Simulation summary

compound & space group & case & functional & remark & result \\
\hline
YAl3N4 & Cm & Mn on Y's site & r²SCAN with HSE06 band edges & Its formation energy is below zero at every Fermi level, so either the crystal takes up this defect in bulk, or a competing phase that would limit it isn't listed & zero phonon line (electron capture at charge +1) 1.93 eV; relaxation energy (electron capture at charge +1) 0.87 eV; mean phonon energy (electron capture at charge +1) 75 meV; lower bound on the Huang Rhys factor (electron capture at charge +1) 11.6; classical barrier to nonradiative capture (electron capture at charge +1) 0.32 eV; emission peak if radiative (electron capture at charge +1) 1.05 eV \\
SrGa$_2$O$_4$ & P2$_1$/c, No. 14 & N atom occupying an O lattice site (N$_\text{O}$), site 4e at 0.15 0.24 0.08 & r²SCAN with HSE06 band edges & - & zero phonon line (hole capture at charge -1) 2.99 eV; relaxation energy (hole capture at charge -1) 1.12 eV; mean phonon energy (hole capture at charge -1) 50 meV; lower bound on the Huang Rhys factor (hole capture at charge -1) 22.3; classical barrier to nonradiative capture (hole capture at charge -1) 0.78 eV; emission peak if radiative (hole capture at charge -1) 1.87 eV \\
4H-AlN & - & Si atom occupying a N lattice site (Si$_\text{N}$), site 2a at 0 0 0.31 & r²SCAN with HSE06 band edges & further charges may be stable & zero phonon line (hole capture at charge -1) 3.17 eV; relaxation energy (hole capture at charge -1) 0.67 eV; mean phonon energy (hole capture at charge -1) 77 meV; lower bound on the Huang Rhys factor (hole capture at charge -1) 8.7; classical barrier to nonradiative capture (hole capture at charge -1) 2.35 eV; emission peak if radiative (hole capture at charge -1) 2.50 eV \\
AgBi$_3$O$_2$(PO$_4$)$_2$ & P1, No. 1 & C atom occupying an O lattice site (C$_\text{O}$), site 1a at 0.21 0.51 0.73 & r²SCAN with HSE06 band edges & further charges may be stable & zero phonon line (electron capture at charge -1) 2.15 eV; relaxation energy (electron capture at charge -1) 0.94 eV; mean phonon energy (electron capture at charge -1) 54 meV; lower bound on the Huang Rhys factor (electron capture at charge -1) 17.5; classical barrier to nonradiative capture (electron capture at charge -1) 0.38 eV; emission peak if radiative (electron capture at charge -1) 1.20 eV \\
Al$_4$Sb$_3$As & P$\bar{4}$3m, No. 215 & antisite As on the Al sublattice (As$_\text{Al}$) & HSE06 hybrid DFT & - & zero phonon line (electron capture at charge +1) 0.75 eV; relaxation energy (electron capture at charge +1) 0.13 eV; mean phonon energy (electron capture at charge +1) 26 meV; lower bound on the Huang Rhys factor (electron capture at charge +1) 5.1; classical barrier to nonradiative capture (electron capture at charge +1) 0.75 eV; emission peak if radiative (electron capture at charge +1) 0.62 eV \\
CsHoCdTe$_3$ & Cmcm, No. 63 & Mg atom occupying a Ho lattice site (Mg$_\text{Ho}$) & r²SCAN+rVV10 with HSE06 band edges & further charges may be stable & zero phonon line (electron capture at charge 0) 1.81 eV; relaxation energy (electron capture at charge 0) 0.79 eV; mean phonon energy (electron capture at charge 0) 13 meV; lower bound on the Huang Rhys factor (electron capture at charge 0) 58.7; classical barrier to nonradiative capture (electron capture at charge 0) 0.33 eV; emission peak if radiative (electron capture at charge 0) 1.02 eV \\
ferroelectric orthorhombic HfO$_2$ & - & C atom occupying a Hf lattice site (C$_\text{Hf}$) & DD-RSH-CAM & - & zero phonon line (electron capture at charge +1) 5.46 eV; relaxation energy (electron capture at charge +1) 1.50 eV; mean phonon energy (electron capture at charge +1) 54 meV; lower bound on the Huang Rhys factor (electron capture at charge +1) 27.9; classical barrier to nonradiative capture (electron capture at charge +1) 2.62 eV; emission peak if radiative (electron capture at charge +1) 3.96 eV \\
rhombohedral LaOF & - & antisite O on the F sublattice (O$_\text{F}$) & r²SCAN with HSE06 band edges & further charges may be stable & zero phonon line (electron capture at charge 0) 4.62 eV; relaxation energy (electron capture at charge 0) 1.32 eV; mean phonon energy (electron capture at charge 0) 40 meV; lower bound on the Huang Rhys factor (electron capture at charge 0) 33.5; classical barrier to nonradiative capture (electron capture at charge 0) 2.05 eV; emission peak if radiative (electron capture at charge 0) 3.30 eV \\
SiSeS & C2/m & N on Se's site & r²SCAN+rVV10 with HSE06 band edges & further charges may be stable & zero phonon line (electron capture at charge 0) 1.73 eV; relaxation energy (electron capture at charge 0) 0.72 eV; mean phonon energy (electron capture at charge 0) 51 meV; lower bound on the Huang Rhys factor (electron capture at charge 0) 14.0; classical barrier to nonradiative capture (electron capture at charge 0) 0.36 eV; emission peak if radiative (electron capture at charge 0) 1.01 eV \\
TlHCO$_2$ & Pnna, No. 52 & N atom occupying an O lattice site (N$_\text{O}$) & r²SCAN with HSE06 band edges & - & zero phonon line (electron capture at charge 0) 2.59 eV; relaxation energy (electron capture at charge 0) 0.88 eV; mean phonon energy (electron capture at charge 0) 79 meV; classical barrier to nonradiative capture (electron capture at charge 0) 0.83 eV; emission peak if radiative (electron capture at charge 0) 1.71 eV; emission width at 300 K (electron capture at charge 0) 0.65 eV \\
witherite (BaCO$_3$) & Pnma, No. 62 & Na atom occupying a Ba lattice site (Na$_\text{Ba}$) & r²SCAN with HSE06 band edges & further charges may be stable & zero phonon line (electron capture at charge 0) 4.50 eV; relaxation energy (electron capture at charge 0) 1.14 eV; mean phonon energy (electron capture at charge 0) 69 meV; classical barrier to nonradiative capture (electron capture at charge 0) 2.48 eV; emission peak if radiative (electron capture at charge 0) 3.36 eV; emission width at 300 K (electron capture at charge 0) 0.71 eV \\
zinc-blende BN & - & antisite N on the B sublattice (N$_\text{B}$) & r²SCAN with HSE06 band edges & - & zero phonon line (hole capture at charge 0) 3.05 eV; relaxation energy (hole capture at charge 0) 0.99 eV; mean phonon energy (hole capture at charge 0) 96 meV; lower bound on the Huang Rhys factor (hole capture at charge 0) 10.2; classical barrier to nonradiative capture (hole capture at charge 0) 1.08 eV; emission peak if radiative (hole capture at charge 0) 2.07 eV \\